Calculated properties

| Crystal | Space group | Functional | Lowest q = 0 optical phonon frequency ν_opt (minus sign if imaginary) [1/cm] |
|---|---|---|---|
| Ca₂AlTaO₆ | Fm3̄m | SevenNet-0+D3(BJ) (machine-learned potential) | -198.0 |